We ran a learned potential on amorphous Si64La36 oxynitride with 21% N and found that its density (d) is 4.124 g cm⁻³, its number density is 70.22 atoms/nm³ and its average coordination number of the cations is 5.132.
When Hf0.54Ti0.46O2 glass is calculated with r2SCAN+rVV10 (remark: a learned potential made the glass), the mass per unit volume is 7.067 g cm⁻³, the E-modulus is 130 GPa, the average coordination number of the cations is 6.06, the average bond length is 2.034 Å and the ΔE_form is -3.53 eV per atom.
When Si0.91H0.09 glass (density 2.364 g/cm³) is calculated with r2SCAN+rVV10 (remark: a learned potential made the glass), the E-modulus is 112 GPa, the average bond length is 2.336 Å, the ΔE_form is 0.264 eV per atom and the hydrostatic stress (compression positive) is 3.3 GPa.
When Al0.43Y0.33Hf0.24O1.62 glass is calculated with r2SCAN with HSE06's shift (remark: a learned potential made the glass), the calculated Tauc band gap is 5.86 eV and the index of refraction at 633 nm is 1.890.
We ran r2SCAN with HSE06's shift on Ge20Se6Te74 glass (remark: a learned potential made the glass) and found that its index of refraction at 1550 nm is 4.124.
When Hf0.51La0.49O1.755 glass is calculated with r2SCAN with HSE06's shift (remark: a learned potential made the glass), the calculated Tauc band gap is 5.45 eV and the index of refraction at 633 nm is 2.067.
When Ta0.77La0.12Al0.11O2.27 glass is calculated with r2SCAN with HSE06's shift (remark: a learned potential made the glass), the calculated Tauc band gap is 4.79 eV and the index of refraction at 633 nm is 2.023.
When amorphous Co80B13Hf7 is calculated with r2SCAN (remark: a learned potential made the glass), the mass per unit volume is 9.366 g cm⁻³, the average coordination number Z is 12.2, the average bond length is 2.483 Å and the ΔE_form is -0.00833 eV per atom.
We ran r2SCAN+rVV10 on Si0.72Ca0.17Y0.11OxNy glass (N/(N+O) = 0.2) (remark: a learned potential made the glass) and found that its mass per unit volume is 3.004 g cm⁻³, its E-modulus is 100 GPa, its average coordination number of the cations is 4.58, its average bond length is 1.928 Å and its ΔE_form is -2.74 eV per atom.
We ran r2SCAN on Al0.43Si0.38Zr0.1B0.09OxNy glass (N/(N+O) = 0.16) (remark: a learned potential made the glass) and found that its static k value is 8.06.
When Sn0.56Zn0.44O1.56 glass is calculated with r2SCAN with HSE06's shift (remark: a learned potential made the glass), the index of refraction at 633 nm is 2.084.
We ran r2SCAN+rVV10 on Al0.75Sr0.25O1.375 glass (remark: a learned potential made the glass) and found that its mass per unit volume is 3.390 g cm⁻³, its E-modulus is 94.7 GPa, its average coordination number of the cations is 4.84, its average bond length is 2.054 Å and its ΔE_form is -3.25 eV per atom.
When Ge14Sb11Te75 glass is calculated with r2SCAN+rVV10 (remark: a learned potential made the glass), the mass per unit volume is 5.652 g cm⁻³, the E-modulus is 21.1 GPa, the average coordination number Z is 2.59, the average bond length is 2.792 Å and the ΔE_form is 0.0591 eV per atom.
When Ge20S22Sb20Te38 glass is calculated with r2SCAN (remark: a learned potential made the glass), the static k value is 24.5.
We ran r2SCAN with HSE06's shift on Zn0.57Ga0.27In0.16O1.215 glass (remark: a learned potential made the glass) and found that its index of refraction at 633 nm is 2.037.
We ran r2SCAN+rVV10 on Ta0.65Zr0.27La0.08O2.285 glass (remark: a learned potential made the glass) and found that its mass per unit volume is 7.194 g cm⁻³, its E-modulus is 102 GPa, its average coordination number of the cations is 6.08, its average bond length is 2.072 Å and its ΔE_form is -3.25 eV per atom.
When amorphous In39Ga26Sn26Al9 oxide is calculated with r2SCAN (remark: a learned potential made the glass), the static k value is 14.1.
We ran HSE06 on Si0.35Al0.3Y0.18Ta0.17O1.845 glass (remark: a learned potential made the glass) and found that its calculated energy gap including band tails is 5.43 eV.
When Al0.68Si0.32O1.66 glass is calculated with r2SCAN+rVV10 (remark: a learned potential made the glass), the mass per unit volume is 2.846 g cm⁻³, the E-modulus is 118 GPa, the average coordination number of the cations is 4.35, the average bond length is 1.754 Å and the ΔE_form is -3.09 eV per atom.
We ran r2SCAN with HSE06's shift on amorphous In85Sn9Ga6 oxide (remark: a learned potential made the glass) and found that its index of refraction at 633 nm is 2.130.
We ran r2SCAN with HSE06's shift on amorphous Hf62Zr31La7 oxide (remark: a learned potential made the glass) and found that its calculated Tauc band gap is 5.11 eV and its index of refraction at 633 nm is 2.137.
When Si0.48Al0.34Ca0.18O1.65 glass is calculated with r2SCAN with HSE06's shift (remark: a learned potential made the glass), the calculated Tauc band gap is 6.46 eV and the index of refraction at 633 nm is 1.574.
When Si0.61B0.39 glass (density 2.450 g/cm³) is calculated with r2SCAN+rVV10 (remark: a learned potential made the glass), the E-modulus is 157 GPa, the average coordination number Z is 4.69, the average bond length is 2.099 Å, the ΔE_form is 0.280 eV per atom and the hydrostatic stress (compression positive) is -0.48 GPa.
We ran r2SCAN with HSE06's shift on Ta-doped HfO2 glass (20 cation % Ta) (remark: a learned potential made the glass) and found that its calculated Tauc band gap is 5.01 eV and its index of refraction at 633 nm is 2.097.
When In0.55Zn0.24Sn0.21O1.485 glass is calculated with r2SCAN with HSE06's shift (remark: a learned potential made the glass), the index of refraction at 633 nm is 2.131.
We ran r2SCAN with HSE06's shift on Si0.58Ca0.42O1.58 glass (remark: a learned potential made the glass) and found that its calculated Tauc band gap is 6.29 eV and its index of refraction at 633 nm is 1.612.
We ran r2SCAN with HSE06's shift on Ge44Sb25Se31 glass (remark: a learned potential made the glass; this method failed a lab check: Tauc gap, between like materials) and found that its calculated Tauc band gap is 0.417 eV.
When amorphous Ta36Y34Hf30 oxide is calculated with r2SCAN (remark: a learned potential made the glass), the static k value is 17.6.
We ran HSE06 on Ge40S19.6Sb14Se20.4Si6 glass (remark: a learned potential made the glass) and found that its calculated energy gap excluding band tails is 1.54 eV.
We ran r2SCAN with HSE06's shift on amorphous Si36Sn12Se52 (remark: a learned potential made the glass) and found that its index of refraction at 1550 nm is 2.806.
We ran r2SCAN on glassy B15Fe64P21 (remark: a learned potential made the glass) and found that its mass per unit volume is 6.714 g cm⁻³, its average coordination number Z is 11.2, its average bond length is 2.455 Å and its ΔE_form is -0.102 eV per atom.
We ran r2SCAN with HSE06's shift on amorphous Ge40Ga16Te44 (remark: a learned potential made the glass) and found that its index of refraction at 1550 nm is 4.525.